Q: What does rev-vdW-DF2 give for nickel phosphorus trisulfide [C2/m, no. 12]?
A: The enthalpy of formation is -0.28 eV atom⁻¹.